Calculated properties

We ran r2SCAN with half a core hole on an O atom (of a hydroxyl; neighbours Zn at 1.98 Å (which has 4 O), Zn at 2.05 Å (4 O), Zn at 2.08 Å (4 O); H at 0.997 Å; 1.0 Å from the defect) at interstitial H (charge +1; as a hydroxyl; nearest metals Zn at 2.4 Å, Zn at 2.4 Å, Zn at 2.5 Å, Ga at 2.6 Å and Zn at 2.6 Å) in amorphous In-Ga-Zn oxide (In:Ga:Zn = 1:3:6) (remark: such values missed their lab check; a learned potential made the glass) and found that its defect-induced shift of the same atom's O K-edge onset is 1.89 eV and its O K-edge XAS spectral centroid relative to that of the same atom in the absence of the defect is 1.82 eV.

We ran r2SCAN+rVV10 on magnesium- and tantalum-codoped wurtzite GaN, with 8.33% and 4.17% of cation sites occupied, respectively (zero pressure, single Ga42Mg4Ta2N48 SQS realization, uniform (no nucleation or domain walls) switching through the layered hexagonal structure) and found that its average displacement of the anions with respect to the cations is 1.268 Å and its Z* of an anion averaged over its travel is -2.97 e.

We ran HSE06 on a Ga vacancy with added H near the interface of SiO2 on the polar faces of GaN (3.3 Å deep in GaN, interface 1, Ga-face (0001) GaN/SiO2) (remark: one site in one model; not checked against measurements) and found that its energy released on binding a free H atom, with the defect in charge state 0 both before and after is 4.86 eV, its energy released on binding a free H atom, with the defect in charge state -1 both before and after is 4.90 eV, its energy released on binding a free H atom, with the defect in charge state -2 both before and after is 5.03 eV, its E_b vs. free H atom (E_F = E_v + E_g/2 in GaN, > 0 if bound) is 4.97 eV and its binding energy relative to an isolated H atom with the Fermi level at the conduction band minimum of GaN (positive = bound) is 4.01 eV.

When La substituting for Al (LaAl) in cubic aluminum antimonide (neutral, off-site La, vacancy–interstitial-like, defect concentration 1×10²⁰ cm⁻³) is calculated with r2SCAN + T-matrix and Boltzmann transport (remark: this method missed its lab check; rough, as an atom is too loosely held to be harmonic), the mean defect scattering rate of 0.5 THz phonons is 0.40 ns⁻¹, the mean defect scattering rate of 1 THz phonons is 30 ns⁻¹, the mean defect scattering rate of 1.5 THz phonons is 93 ns⁻¹, the mean defect scattering rate of 2 THz phonons is 86 ns⁻¹ and the mean defect scattering rate of 3 THz phonons is 83 ns⁻¹.

We ran optB88-vdW//rev-vdW-DF2 on the reaction Ru(acac)2(CO)2(g) + Al(CH3)3(g) → RuAl(s) + 9/4 CHCCCH(g) + 6 CO(g) + 37/4 H2(g) (acac: acetylacetonate) (remark: this method missed its lab check, putting depositions too far uphill) and found that its electronic energy change of the reaction, ΔE is 18.49 eV, its Gibbs free energy change at 200 °C for gaseous reactants and products each at 1 bar is 5.96 eV, its Gibbs free energy change at 300 °C for gaseous reactants and products each at 1 bar is 3.84 eV and its Gibbs free energy change at 400 °C for gaseous reactants and products each at 1 bar is 1.71 eV.

We ran r²SCAN on Cl trapped at a vacancy of Pt in PtAl2 [Fm-3m] (remark: not checked against measurements; the lowest interstitial has a host atom off its site, which may take a high barrier to reach; in the undisturbed crystal it would dissolve less, bind to vacancies much more strongly and perhaps move faster) and found that its log₁₀ c_v for 50% Cl trapping at 100 °C (c_v in vacancies per host atom) is -29.8, its log₁₀ c_v for 50% Cl trapping at 400 °C (c_v in vacancies per host atom) is -16.6 and its log₁₀ c_v for 50% Cl trapping at 800 °C (c_v in vacancies per host atom) is -10.5.

We ran r²SCAN on an O atom (bonded to 2 In and 2 Zn; 2.74 Å from the defect) at an O vacancy with one H 4.4 Å away (charge -1; as H on metal; the missing O was bonded to 2 In and 2 Zn; the metals nearest to the vacant site are In at 1.8 Å, In at 2.0 Å, Zn at 2.2 Å, Zn at 3.2 Å and In at 3.5 Å) in a-InZnO (In:Zn = 2:1) (remark: not checked against measurements; a learned potential made the glass; the structure isn't a minimum in HSE06; it may ionize in a larger cell; metals trap two of the electrons, and in HSE06 such forms are almost never as stable as charge +1; without the cell's charged background, about 0.2 eV higher per unit of positive charge; with the core hole its sign may differ) and found that its initial-state O 1s core-level shift (CLS) from the mean O binding energy in the defect-free film is 0.06 eV and its initial-state chemical shift of the O 1s XPS binding energy from the same atom's defect-free value is 0.14 eV.

When the reaction Ni(acac)2(g) + 16 O3(g) → Ni(s) + 10 CO2(g) + 7 H2(g) + 16 O2(g) (acac: acetylacetonate) is calculated with CCSD(T) with measured sublimation enthalpies, the ΔH(298 K) of reaction is -57.66 eV.

We ran optB88-vdW//rev-vdW-DF2 on adsorbed cyclo-CH2CH2CH2CH2CH2CH2CHCH on the (100) surface of rhodium (remark: the same calculation in rev-vdW-DF2 missed its lab check) and found that its adsorption energy, with more negative values meaning stronger binding is -1.83 eV and its formation energy with CH4(g) and H2(g) as reference states is 5.00 eV.

We ran transition-state theory on r2SCAN+rVV10 on one Si atom on free-standing graphene with a 21.8° tilt boundary of pentagons and heptagons (remark: not checked against measurements; bonds of the sheet break open; a lower site may be missing; the atom probably desorbs more easily than it passes; rough, by a factor of ten or more; no tunnelling) and found that its log_10[k(25 °C)/s⁻¹] for crossing the sheet-penetration barrier from the site where it lands is -56.2, its log10 of the attempt frequency in s⁻¹ for penetrating the sheet from the landing site, 25 °C is 11.8, its log_10[k(400 °C)/s⁻¹] for crossing the sheet-penetration barrier from the site where it lands is -18.2 and its log10 of the attempt frequency in s⁻¹ for penetrating the sheet from the landing site, 400 °C is 11.9.

When the etch step (*C)3CF + HF(g) → (*C)2CF2 + *CH (HF breaking the C-C back bond) on diamond(111), with one F on each top C atom (0.88 nm² cell) is calculated with RPBE//r2SCAN+rVV10 (remark: r2SCAN+rVV10 missed its lab check on barriers), the intrinsic activation barrier (referenced to the adsorbed reactants) is 10.59 eV, the TS energy relative to isolated reactants is 10.64 eV, the activation energy of the reverse reaction is 1.64 eV and the effective activation energy E_a,eff (greatest rise from any state to any later state) is 10.64 eV.

When HfO2:(Al,Mo) in the polar Pca2₁ phase, on 6.25% and 3.12% of cation sites respectively (unstressed, disorder represented by a single Hf29Al2MoO64 quasirandom cell) is calculated with PBEsol (remark: not checked against measurements), the orientationally averaged ε_∞ is 5.22.

When an O atom (bonded to 1 In and 2 Zn; to 1 In and 3 Zn without the defect; 1.97 Å from the defect) at interstitial H (charge -1; as a hydroxyl; nearest metals Zn at 2.5 Å, In at 2.7 Å, Zn at 2.7 Å, Zn at 2.8 Å and In at 3.1 Å) in amorphous In-Ga-Zn oxide (In:Ga:Zn = 2:1:3) is calculated with HSE06 on r2SCAN geometries (remark: such values missed their lab check; a learned potential made the glass; metals trap two of the electrons, and in HSE06 such forms are almost never as stable as charge +1; includes a lasting rearrangement of the glass), the ¹⁷O quadrupole coupling constant (C_Q) is 3.79 MHz.

We ran ωB97M-V/SMD//B3LYP-D4 on the TS3 structure on the Si–N cleavage pathway of SiF3-N(CH3)2 (a molecular model of SiCN) reacting with H3PO4 in water (3 further explicit waters, etchant at 1 mol/L, associative path; at this point: H transfer) and found that its Wiberg bond order (WBO) of the silicon–nitrogen bond to the leaving group is 0.45, its IAO atomic charge at the Si centre is 1.91 e and its IAO charge q(N) of the leaving atom is -0.47 e.

When an O vacancy near the interface of a SiO2 layer on the polar faces of Al0.25Ga0.75N (5.9 Å into the amorphous SiO2 from interface 1, the metal face, (0001), of Al0.25Ga0.75N against SiO2, total charge 0, reaction: among the atoms of Si-Si + a free H atom, a step that forms Si-H) is calculated with r²SCAN (remark: one path at one site in one model; the start was held apart, and is no minimum; not checked against measurements), the total-energy change from initial to final state is -3.13 eV.

We ran HSE06 ΔSCF on r2SCAN+rVV10 geometries on an F atom (in ClF; bonded to Cl) of reacted ClF3 (split into ClF2 (on O and Zn) and F (on Zn)) on fluorinated wurtzite ZnO(10-10) with 11.9 F per nm² (surface concentration Γ = 0.75 nm⁻²) (remark: its lab check passed, but had no case like this; the surface is metastable, as it has a lower form; other products may be lower; less sure, as electrons probably drifted into a level that the hole pulls down) and found that its F 1s core-level binding energy (CLBE, from the surface's pre-adsorption vacuum level, aligned to one measured peak) is 693.10 eV.

When C at an interstitial site (C_i) in titanium disilicide (TiSi2) [Cmcm] (preferred site, C from CH4 with H2 evolution) is calculated with RPBE on rescaled r2SCAN geometries (remark: not checked against measurements), the solution energy E_sol excluding zero-point energy is 3.74 eV and the ZPE-corrected solution energy (ZPE from r2SCAN) is 3.21 eV.

When single Ca atom on free-standing monolayer 1H-WS2 with one S of the top layer substituted by O (adsorption from the upper side, relaxed) is calculated with r2SCAN+rVV10 (remark: the spin state depends on the k-mesh), the m_Hirshfeld(Ca) is 0.48 μ_B and the M_tot is 2 μ_B.

When a gain peak (mostly the O-H stretch of hydrogen-bonded OH bonded to Si; the higher in wavenumber of 2 such) in the infrared difference spectrum (after less before, reacting groups only, field normal to the surface, 20 cm-1 line width) of the step O-SiMe3* + ZrCp(NMe2)3 → O-Zr(C5H5)(NMe2)2* + SiMe3(NMe2) (earlier: SiMe3(NMe2) binds at O-H and loses NMe2 as HNMe2) on α-cristobalite SiO2(101) with 4.9 single silanols per nm² (1.6 nm² cell) is calculated with r2SCAN+rVV10 (remark: such values missed their lab check in r2SCAN+rVV10; the product may have lower forms), the harmonic normal-mode frequency is 3532 cm^-1.

We ran r2SCAN molecular dynamics on the recoil ejection of ZnBr from the surface of initially bare amorphous InGaZnO4, then modified (O replaced by 2 Br: 0.9 per nm²) (kick along the outward normal to the group ZnBr as a whole with ligands that it shared with its neighbours, which has 2 Zn-O, 1 Zn-Br and 1 Br-Zn bonds to the surface and whose Zn lies 1.53 Å below the highest atom, 1.16 nm² cell at 0 K, one trajectory after a recoil of 12.58 eV) (remark: a learned potential made the glass) and found that its net rise of the ZnBr over the first 14.11 fs is 0.570 Å, its net rise of the ZnBr over the first 25.51 fs is 1.01 Å, its net rise of the ZnBr over the first 39.84 fs is 1.54 Å, its net rise of the ZnBr over the first 55.27 fs is 2.07 Å, its net rise of the ZnBr over the first 71.54 fs is 2.58 Å and its net rise of the ZnBr over the first 88.47 fs is 3.06 Å.

We ran r2SCAN+rVV10 on an In adatom on Zn(0001) and found that its minimum adatom–Zn distance at the TS of the lowest-barrier hop is 2.85 Å, its transition-state height above the clean surface's topmost atom, for the lowest-barrier hop is 2.35 Å, its Bader partial charge at the lowest-barrier hop's transition state is 0.29 e and its absolute Hirshfeld spin moment of the adatom at the saddle point of the easiest hop is 0.00 μ_B.

We ran r2SCAN+rVV10+SOC on an adatom of Zn on free-standing monolayer 2H-WS2 (remark: such values missed their lab check) and found that its (+1/0) thermodynamic transition level above the valence band edge is -0.14 eV, its donor ionization energy (+1/0) is 1.86 eV and its (+1/0) charge transition level relative to the vacuum level is -5.87 eV.

We ran r2SCAN+rVV10 on the band of the umbrella of CH3 bonded to N (mixed with the antisymmetric deformation of CH3 bonded to N; 7 modes per cell) at the reacting site after the step Hf(NMe2)4 → Hf(NMe2)3* + NMe2* on pristine Ir(111) (1.0 nm² surface cell) (remark: not checked against measurements; the product may have lower forms) and found that its surface-normal component of the infrared intensity per cell is 2.1 km/mol.

We ran r2SCAN+rVV10 on the reaction P=O + H2 → P(H)-OH of one molecule with one P=O bond in P2O5-SiO2 glass with an atomic ratio Si:P of 8:1 (model composition Si32P4O74) (at one 1.45 Å bond picked as typical, with the attacked P bonded to O at 1.45, O at 1.57, O at 1.58 and O at 1.58 Å, and the double bond's O to 1 P, with the molecule beside it, before it reacts) (remark: the glass is a bond-switching model) and found that its attacked-P to double-bond-O distance is 1.45 Å, its distance between the attacked P and the attacking H of the molecule is 4.60 Å, its attacking hydrogen–transferred hydrogen separation is 0.75 Å and its O–H separation, O of the double bond to the transferred H is 5.34 Å.

We ran r2SCAN+rVV10//rev-vdW-DF2 on the reaction Co(cyclo[CCHCHCHCH])(CO)2* → Co(CO)2* + cyclo[CCHCHCHCH]* on Co/Si-terminated CoSi2(110) (remark: this method puts whole depositions too far uphill) and found that its reaction energy relative to isolated adsorbed species, without coadsorbate interactions is 0.22 eV.

We ran r2SCAN ΔSCF on r2SCAN+rVV10 geometries on a C atom (bonded to 3 H and Si; one of 3 alike) of intact adsorbed SiMe3(NMe2) on bare Si(100), with buckled dimers (p(2×2)) (coverage 0.85 per nm²) (remark: not checked against measurements) and found that its C 1s core-level shift relative to C bonded to 3 H and one Si in gas-phase SiMe3(NMe2) is 0.02 eV.

When Tc substituting for Si (TcSi) in zinc blende SiGe (ordered alloy, lowest-energy configuration for each charge state) is calculated with r²SCAN (remark: not checked against measurements), the one third of the trace of the isotropic elastic dipole tensor, Tr(P)/3, in the -1 charge state with the Fermi energy at the valence-band edge (positive if the defect expands the lattice) is 0.9 eV.

When a vacancy of Te next to interstitial H in zinc-blende CdTe [F-43m] (charge +1, C2v symmetry, local vibrational mode: the 3rd highest of 3, a bend or wag of H across its bonds to Cd and Cd) is calculated with r²SCAN, the mode kinetic energy fraction on the defect H is 1 and the angular deviation from ⟨110⟩ of the motion of the hydrogen atom in the defect is 0 °.

When the transition state for gas-phase ligand exchange between SnH(CH3)3 and BH3 to give SnH2(CH3)2 and BH2CH3 (via the spin-singlet route) is calculated with ωB97X-D3(BJ), the bond-breaking Sn···C distance is 2.23 Å, the order of the breaking tin-carbon bond from Mayer analysis is 0.69, the bond-breaking B···H distance is 1.21 Å, the order of the breaking boron-hydrogen bond from Mayer analysis is 0.84, the forming Sn–H bond length is 2.34 Å and the Mayer bond index for the forming Sn-H bond is 0.11.

When an O atom (bonded to 2 Ga and 1 Zn; 3.62 Å from the defect) at an O vacancy holding one H (charge -1; as H on metal; the missing O was bonded to 1 In, 1 Ga and 1 Zn; nearest metals Ga at 1.6 Å, Zn at 1.7 Å, In at 2.5 Å, Zn at 3.2 Å and Ga at 3.2 Å) in amorphous In-Ga-Zn oxide (In:Ga:Zn = 1:2:1) is calculated with LAK on r2SCAN geometries (remark: such values missed their lab check; a learned potential made the glass; metals trap two of the electrons, and in HSE06 such forms are almost never as stable as charge +1), the ¹⁷O quadrupole coupling constant (C_Q) is 5.19 MHz.

We ran r2SCAN+rVV10 on Hf0.5Zr0.5O2:(Mg,Ta) in the polar Pca2₁ phase, on 3.12% and 6.25% of cation sites respectively (unstressed, disorder represented by a single Zr15Hf14Ta2MgO64 quasirandom cell) and found that its volume/cation is 33.28 Å^3 and its mean polar displacement of the anions from their fluorite sites is 0.283 Å.

We ran PBEsol on HSE06 geometries on a Si–Ga defect pair (SiAs–GaAs) in zinc blende gallium arsenide [F-43m] (charge +1, spin 1, about Cs symmetry, nucleus: Ga with 3 Ga at 2.55 to 2.59 Å, part of the defect and with the most spin) (remark: the ground state is unsure; a mean over unlike nuclei or directions; not a gapped ground state in this method) and found that its ∫(ρ↑ − ρ↓) dV over the atom's Voronoi cell is 0.408 electrons.